We ran r2SCAN meta-GGA on SrAg₄Bi (F-43m, no. 216) and found that its Fermi-level DOS including spin-orbit effects is 0.40 per eV per atom.
When ScPtZn₁₁ (C2/m, no. 12) is calculated with r2SCAN meta-GGA, the Fermi-level DOS including spin-orbit effects is 0.34 per eV per atom and the cohesive energy with SOC is 2.21 eV per atom.
When PuBi₂ (Cmcm, no. 63) is calculated with r²SCAN+rVV10, the Fermi-level DOS including spin-orbit effects is 1.13 per eV per atom.
We ran r2SCAN meta-GGA on MgIr₄Ge₆ (I-42m, no. 121) and found that its Fermi-level DOS including spin-orbit effects is 0.13 per eV per atom.